{"compound": "bare (110) face of tungsten", "system": "tricarbonyl(trimethylenemethane)ruthenium adsorbed, cell footprint 1.13 nm²", "method": "r2SCAN+rVV10", "remark": "the adsorbed molecule has a nearly broken bond", "d(Ru_ads–W_surf), shortest [Å]": 2.59}
{"compound": "bare tetragonal W2N(001), of the β-Mo2N type", "system": "bis(ethylcyclopentadienyl)ruthenium adsorbed, 1.46 nm² cell", "method": "r2SCAN+rVV10", "remark": "crowded by its periodic images; the adsorbed molecule has a nearly broken bond; the slab has a lower form", "d(Ru_ads–W_surf), shortest [Å]": 2.40, "d(C_ads–W_surf), shortest [Å]": 2.23, "d(Ru_ads–N_surf), shortest [Å]": 2.14, "maximum relative elongation of the molecule's Ru–C bonds on adsorption [%]": 90, "sum of the Bader net atomic charges over the adsorbed molecule [e]": -1.88}